crystal  system  theory  remark  initial-state In 1s binding-energy shift (relative to its element's mean in the defect-free film) [eV]  initial-state In 1s binding-energy shift (relative to the same atom without the defect) [eV]
a-InGaZnO4 (low density, 5.53 g/cc)  In atom (with a share of the trapped electrons; neighbours O at 2.07, 2.15, 2.25 and 2.50 Å; nearest metal In at 2.86 Å; 2.55 Å from the defect) at interstitial H (charge -1; as a hydroxyl; nearest metals Zn at 2.5 Å, Zn at 2.5 Å, In at 2.6 Å, Ga at 2.7 Å and Ga at 2.9 Å)  DFT-r2SCAN  not checked against measurements; a learned potential made the glass; metals trap two of the electrons, and in HSE06 such forms are almost never as stable as charge +1; without the cell's charged background, about 0.2 eV higher per unit of positive charge; with the core hole its sign may differ  0.52  0.48